Computed values

Cr (Im-3m), (111) surface, 8.9 Å film
functional: WC
work function Φ: 4.22 eV
experiment: Cr (Im-3m): work function = 4.6 eV (average value)